We ran QSGW on Hf2Ni2GaBi (space group P-4m2) and found that its calculated lowest direct bandgap is 0.413 eV.
When Ca2LaAgSe4 (space group Cmmm) is calculated with HSE, the calculated lowest direct bandgap is 3.010 eV.